Calculated properties

According to HSE06, C on Si's site next to F on C's site in 4H-SiC (P63mc) (4H polytype, charge +2, spin 1/2, on the hexagonal site of Si and the quasi-cubic site of C, about Cs symmetry) has a net spin on all the C atoms of 0.69 electrons, a net spin on all the F atoms of 0.03 electrons and a net spin on all the Si atoms of 0.29 electrons.

At the HSE06 level, C on O's site next to Ta on Hf's site in monoclinic HfO2 (P21/c) (charge +2, spin 1/2, on the O site with 3 Hf at a mean 2.08 Å, about C1 symmetry) shows a net spin on all the C atoms of 0.68 electrons, a net spin on all the Hf atoms of 0.03 electrons, a net spin on all the O atoms of 0.24 electrons and a net spin on all the Ta atoms of 0.05 electrons.